Simulation summary

Crystal & System & Method & Remark & d(H–C) at the TS (bond formed) [Å] & d(Si–O) at the TS (bond formed) [Å] & TS bond length of the O–H bond that is cleaved [Å] & TS bond length of the Si–C bond that is cleaved [Å] & Lower bound on the imaginary frequency of the transition state [cm^-1] \\
\hline
a-SiO$_2$ with 4.1 OH/nm² & reaction O-H* + SiMe3(OEt) → O-SiMe2(OEt)* + CH4 (first ligand exchange), A = 1.45 nm² per surface cell & r²SCAN+rVV10 & one patch of a glass that a learned potential made; the saddle covers only part of the step & 1.22 & 3.15 & 1.50 & 2.10 & 315 \\